Simulation summary

Ba3ZrSn2O9 (P-3m1)
functional: r²SCAN
5p orbital population per Sn atom (occupied states): 0.9
tin 5p band centre (filled states only, valence band top at zero): -3.67 eV
2p orbital population per O atom (occupied states): 5.2
oxygen 2p band centre (filled states only, valence band top at zero): -1.67 eV

Tl2PbCl8 (C2/m)
functional: r2SCAN+rVV10
6s orbital population per Tl atom (occupied states): 1.1
thallium 6s band centre (filled states only, valence band top at zero): -5.99 eV
6p orbital population per Tl atom (occupied states): 1.3
6s orbital population per Pb atom (occupied states): 2.0
lead 6s band centre (filled states only, valence band top at zero): -5.85 eV
6p orbital population per Pb atom (occupied states): 1.2

Sr3MgTa2O9 (P-3m1)
functional: r2SCAN shifted to the HSE06 gap
direct-transition absorption onset at α = 1 × 10⁴ cm⁻¹: 5.39 eV
computed onset–gap separation (E_onset − E_gap): 0.52 eV
direct-transition absorption onset at α = 10 × 10⁴ cm⁻¹: 5.77 eV
direct-transition absorption coefficient α(589 nm): 0.00 per μm
ideal solar cell efficiency for a 0.5 μm thick absorber with direct absorption only: 0.0 %

Y4Co3 (R-3m)
functional: r²SCAN
4d orbital population per Y atom (occupied states): 2.2
occupied Y 4d band center relative to the Fermi level: -1.51 eV
3d orbital population per Co atom (occupied states): 7.9
occupied Co 3d band center relative to the Fermi level: -1.62 eV

NaAl(SO4)2 (C2/m)
functional: r²SCAN
hole effective mass at 31 degrees from the crystallographic c direction: 1.5 m_0
hole effective mass along the b axis: 1.5 m_0
m_h at 31° to the (100) plane normal: 22 m_0

RbKPaBr6 (P-31c)
functional: r2SCAN+rVV10
average atomic basin volume of rubidium from Bader analysis: 29.5 Å^3
average atomic basin volume of potassium from Bader analysis: 22.3 Å^3
average atomic basin volume of protactinium from Bader analysis: 20.8 Å^3
average atomic basin volume of bromine from Bader analysis: 44.6 Å^3

Cs6H2Br3Cl (C2/m)
functional: r2SCAN+rVV10
electron effective mass for density of states calculations: 0.98 m_0
N_C (300 K): 2.5e+19 cm⁻³
energy offset of the second conduction band from the first: 0.33 eV
hole effective mass m_h*: 16 m_0
effective hole mass for density of states calculations: 12 m_0
N_V (300 K): 1e+21 cm⁻³

SrPH (R3m)
functional: r²SCAN
energy separation between the two highest valence bands: 0.00 eV

Zn3PI2Br (Pm)
functional: r2SCAN+rVV10
computed bandgap energy: 2.18 eV

ScRh2Bi (Fm-3m)
functional: r²SCAN
mean net atomic charge of Sc from Bader analysis: 1.58 e
mean net atomic charge of Rh from Bader analysis: -0.86 e
mean net atomic charge of Bi from Bader analysis: 0.15 e

LaNb2Ir2 (I4/mmm)
functional: r²SCAN
shear modulus: 53.4 GPa
Young's modulus: 144 GPa
transverse contraction ratio: 0.34
D_calc: 11.1 g/cm3
B: 152 GPa
elastic anisotropy index Aᵁ: 0.16

KAcPdO3 (C2/m)
functional: r2SCAN shifted to the HSE06 gap
computed onset–gap separation (E_onset − E_gap): 1.16 eV
direct-transition absorption onset at α = 10 × 10⁴ cm⁻¹: 3.38 eV
direct-transition absorption coefficient α(589 nm): 0.00 per μm
ideal solar cell efficiency for a 0.5 μm thick absorber with direct absorption only: 3.1 %

Na3As (Fm-3m)
functional: r²SCAN
Na–As nearest-neighbor distance: 3.06 angstrom
nearest-neighbour spacing d(Na–Na): 3.06 angstrom

CaMg8Ir4 (I4/mmm), 193Ir Mössbauer spectrum
functional: r²SCAN
Ir IS vs. Ir metal: 0.39 mm/s

Ca2RuSn3 (P63/mmc), Sn-119 Moessbauer spectrometry
functional: r²SCAN
δ(Sn) relative to CaSnO3 or SnO2: 1.83 mm/s
Mössbauer quadrupole splitting of tin: 1.80 mm/s
main component V_zz of the EFG tensor at Sn: -21.6 ×10²¹ V/m²
η of the EFG at Sn: 0.12

Au2InGa (C2/m)
functional: r²SCAN
hyperbolic bandwidth: 0.00 eV
mean ε2 over 800–2500 nm (interband only, no Drude term): 42

ScPd3Ga2 (P63/mmc)
functional: r²SCAN
Sc-3d N(E_F) per eV per Sc atom: 0.64
Pd-4d N(E_F) per eV per Pd atom: 0.24
Ga-4s N(E_F) per eV per Ga atom: 0.062
Ga-4p N(E_F) per eV per Ga atom: 0.34

Ca2TiNbN4 (P2/m)
functional: r²SCAN
mean net atomic charge of Ca from Bader analysis: 1.38 e
mean net atomic charge of Ti from Bader analysis: 2.00 e
mean net atomic charge of Nb from Bader analysis: 2.27 e
mean net atomic charge of N from Bader analysis: -1.76 e

Mg3NiRh2 (Cmmm)
functional: r²SCAN
3d orbital population per Ni atom (occupied states): 9.1
occupied Ni 3d band center relative to the Fermi level: -1.32 eV
4d orbital population per Rh atom (occupied states): 8.9
occupied Rh 4d band center relative to the Fermi level: -1.87 eV

Ir7Si (Fm-3m)
functional: r²SCAN
D(E_F): 0.54 per eV per atom

LaMn2GeN (Cmcm)
functional: r²SCAN
main component V_zz of the EFG tensor at N: -0.78 ×10²¹ V/m²
η of the EFG at N: 0.97
N NQCC (absolute value): 0.387 MHz
N NQR frequency ν_NQR (highest line): 0.384 MHz

Ti3TaN (C2/m)
functional: r²SCAN
main component V_zz of the EFG tensor at Ta: -15.6 ×10²¹ V/m²
η of the EFG at Ta: 0.55
Ta NQCC (absolute value): 1194 MHz
Ta NQR frequency ν_NQR (highest line): 248 MHz
main component V_zz of the EFG tensor at N: -0.29 ×10²¹ V/m²
η of the EFG at N: 0.80

WTeSe (P-6m2)
functional: r2SCAN+rVV10
average atomic basin volume of tungsten from Bader analysis: 15.5 Å^3
average atomic basin volume of tellurium from Bader analysis: 28.5 Å^3
average atomic basin volume of selenium from Bader analysis: 25.1 Å^3

HfFe4Au (F-43m)
functional: r²SCAN
real part of the dielectric function at 633 nm: -5.0
Im(ε) at 633 nm: 26